Simulation summary

| Crystal | Symmetry | Case | Theory | Remark | E_form [eV] |
|---|---|---|---|---|---|
| orthorhombic In3AlAs2Sb2 | Fmm2, #42 | point defect Vac_In^0 (site 2 of 2), 32-atom cell, chemical potentials of the pure elements | r2SCAN+D3(BJ) | - | 3.0 |
| tetragonal RbNaMg2P2 | P4mm, #99 | point defect Vac_Na^0, 24-atom cell, chemical potentials of the pure elements | DFT (LDA) | doubtful: it includes the strain energy of another functional's geometry | 1.7 |
| trigonal HfZrC | P3m1, #156 | point defect Vac_C^0, 27-atom cell, chemical potentials of the pure elements | DFT (LDA) | doubtful: it includes the strain energy of another functional's geometry | 2.9 |
| Pd2SnSe3 | P-3 | neutral Pd interstitial, 36-atom cell, from the pure elements | mBEEF | doubtful: it includes the strain energy of another functional's geometry | -0.3 |
| tetragonal La2Pt4Al3Sn | P-4m2, #115 | point defect La_Al^0 (4-fold site), 30-atom cell, chemical potentials of the pure elements | BEEF-vdW | - | 0.5 |
| orthorhombic Ta2NbMoSe8 | Imm2, #44 | point defect Vac_Se^0 (site 4 of 4), 24-atom cell, chemical potentials of the pure elements | DFT-r2SCAN | doubtful: it includes the strain energy of another functional's geometry | 2.8 |
| trigonal TiNbGaC | P-3m1, #164 | point defect Vac_C^0 (next to 6 Nb), 32-atom cell, chemical potentials of the pure elements | DFT-PBEsol | - | 3.0 |
| tetragonal Zr2NiAl8 | P4/mmm, #123 | point defect Zr_Al^0 (site 2 of 3), 44-atom cell, chemical potentials of the pure elements | PET-OMAD-S (machine-learned potential) | - | 0.3 |
| ScIn2AlN4 | Amm2 | neutral In interstitial, 32-atom cell, from the pure elements | SevenNet-0 (machine-learned potential) | doubtful | 2.7 |
| Ca4Au3Sb | I4/mmm | neutral Sb-on-Au antisite (8-fold site), 32-atom cell, from the pure elements | r2SCAN+D3(BJ)-ATM+SOC | doubtful: it includes the strain energy of another functional's geometry | -0.9 |
| orthorhombic Cd6SSe2Te3 | Pmm2, #25 | point defect Cu_i^0, 24-atom cell, chemical potentials of the pure elements | DFT (LDA) | doubtful: it includes the strain energy of another functional's geometry | 1.5 |
| HgP2 | P-3m1 | neutral P vacancy, 27-atom cell, P-rich | rVV10 | - | 1.7 |
| PuAl2 | Fd-3m | neutral Al vacancy, 24-atom cell, Pu-rich | MACE-MPA-0 (machine-learned potential) | - | 1.0 |
| Hf3TaSe8 | - | neutral Ta-on-Hf antisite (site 2 of 2) in a sheet, 36-atom cell, from the pure elements | DFT-PBEsol | - | 1.8 |
| monoclinic MgH4O2At2 | C2/m, #12 | point defect Vac_At^0, 36-atom cell, chemical potentials of the pure elements | DFT-r2SCAN | - | 3.6 |
| trigonal Pb4Sn2Se5Te | P3m1, #156 | point defect Vac_Se^0 (site 5 of 5), 36-atom cell, chemical potentials of the pure elements | MACE-MPA-0 (machine-learned potential) | - | 1.8 |
| hexagonal ZrPdAg | P63/mmc, #194 | point defect Zr_Pd^0, 36-atom cell, chemical potentials of the pure elements | DFT-r2SCAN | doubtful: the cell's symmetry or starting geometry may have kept it from a lower structure | 2.7 |
| tetragonal Hf2MoGa5 | I4/mmm, #139 | point defect N_i^0, 32-atom cell, chemical potentials of the pure elements | PET-OMat-S (machine-learned potential) | - | 0.1 |
| Mo4S2SeTe5 | P3m1 | neutral Mo vacancy (site 2 of 4), 36-atom cell, from the pure elements | vdW-DF2 | doubtful: it includes the strain energy of another functional's geometry | 2.5 |
| trigonal Al2GaB3N6 | P31m, #157 | point defect Vac_B^0, 36-atom cell, chemical potentials of the pure elements | PET-OMat-S (machine-learned potential) | - | 5.1 |
| monoclinic MgZn3Sn2O8 | C2/m, #12 | point defect Vac_O^0 (next to 1 Mg, 2 Sn and 1 Zn), 28-atom cell, chemical potentials of the pure elements | MACE-MPA-0+D3(BJ) (machine-learned potential) | - | 5.2 |
| orthorhombic Na4Ag2SbBi | Amm2, #38 | point defect Vac_Ag^0, 32-atom cell, chemical potentials of the pure elements | r2SCAN+rVV10+SOC | doubtful: it includes the strain energy of another functional's geometry | 0.7 |
| orthorhombic In2GaP3 | Pmn21, #31 | point defect P_In^0 (site 1 of 2), 24-atom cell, chemical potentials of the pure elements | DFT-HSE06 | doubtful: it includes the strain energy of another functional's geometry | 2.7 |
| glaserite-type Cs3NaMo2O8 | - | point defect Vac_Cs^0 (6-fold site), 28-atom cell, chemical potentials of the pure elements | DFT-PBEsol | - | 5.7 |
| trigonal RbMgIrCl6 | P312, #149 | point defect H_i^0, 27-atom cell, chemical potentials of the pure elements | r2SCAN+rVV10 | - | 1.2 |
| orthorhombic CaPtP | Pmc21, #26 | point defect B_i^0, 24-atom cell, chemical potentials of the pure elements | DFT (LDA) | doubtful: it includes the strain energy of another functional's geometry | 2.1 |
| MgZn6Se5Te2 | R3m | neutral Se vacancy (site 3 of 5), 42-atom cell, from the pure elements | r2SCAN+D4 | doubtful: it includes the strain energy of another functional's geometry | 4.2 |
| InGaN2 | Cc | neutral Ga vacancy (site 2 of 2), 32-atom cell, from the pure elements | DFT-r2SCAN | - | 7.4 |
| orthorhombic CuPbAsS3 | Pmn21, #31 | point defect Vac_As^0 (site 2 of 2), 24-atom cell, chemical potentials of the pure elements | SevenNet-0 (machine-learned potential) | - | 1.3 |
| In3Al2As5 | C2/m | neutral In vacancy (site 2 of 2), 30-atom cell, from the pure elements | BEEF-vdW | doubtful: it includes the strain energy of another functional's geometry | 1.0 |
| MgY3N | Pm-3m | neutral O interstitial, 40-atom cell, from the pure elements | DFT-r2SCAN | - | -5.5 |
| tetragonal Pt5SnP | P4/mmm, #123 | point defect Vac_Sn^0, 28-atom cell, chemical potentials of the pure elements | PET-MAD-S 1.6 (machine-learned potential) | - | 2.0 |